DFT results

According to HSE06, monoclinic NaHTe (space group No. 11) has a volume of 24.3 Å³ per atom.

At the PET-OMat-S+D3(BJ) (machine-learned potential) level, orthorhombic Cd3Hg3SeTe5 (space group No. 25) shows a volume of 33.9 Å³ per atom.

At the HSE06 level, Zn2Ge (space group Fm-3m) shows a volume of 18.2 Å³ per atom.

According to PET-OMat-S (machine-learned potential), orthorhombic RuPt (space group No. 51) has a volume of 14.7 Å³ per atom.